DFT results

Crystal  Theory  Remark  Result
the gas-phase reaction SiF3(NMe2) → SiHF3 + MeN=CH2  ωB97M-V//PBE0-D3(BJ)  not checked against measurements  one-step enthalpic barrier at 298 K 326.1 kJ mol⁻¹; ΔG‡ (298 K, 1 bar), one step 326 kJ mol⁻¹; ΔG‡ (500 K, 1 bar), one step 327 kJ mol⁻¹; ΔG‡ (700 K, 1 bar), one step 328 kJ mol⁻¹
the gas-phase reaction ZrCl3(NHiPr) → ZrCl3(NH2) + propene  PBE0-D3(BJ)  not checked against measurements  one-step enthalpic barrier at 298 K 278.0 kJ mol⁻¹; molar entropy of activation for one step at 298 K and 1 bar 10 J/(mol K)